Simulation summary

According to WC, a (010) slab of Pb2SnSe3 in Cmmm, No. 65 (9.1 Å thick layer) (remark: doubtful: it includes the strain energy of another functional's geometry) has a surface energy per unit area of 0.34 J/m².
At the hybrid DFT (HSE06) level, a (101) slab of Nb2Co in I4/mcm, No. 140 (7.7 Å thick layer) (remark: doubtful: it includes the strain energy of another functional's geometry) shows a surface energy per unit area of 2.76 J/m².